InBiSe$_{2}$ (R$\bar{3}$m), (10$\bar{1}$0) facet, 8.5 Å thin film by DFT-r2SCAN -> ionization energy 4.4 eV